First-principles data

DFT (r2SCAN) predicts that BiNbO4 (P2/c) has an E_f of -2.34 eV per atom.